DFT results

## lithium cerium nitride (Li2CeN2) (space group P-3m1)
hybrid DFT (HSE06) results
calculated band gap: 2.7 eV